DFT results

We ran LAK on Mg3Zn4O7 in Cm (Cm order with 43% unlike pairs) (remark: doubtful: it includes the strain energy of another functional's geometry) and found that its total energy minus that of the Cm configuration in which 48% of pairs are unlike is 0.671 meV/atom.
When ordered InTe₀.₅Se₀.₅ in Cm, No. 8 is calculated with r2SCAN (remark: doubtful: it includes the strain energy of another functional's geometry), the total energy minus that of the Cm configuration in which 48% of pairs are unlike is 7.784 meV/atom.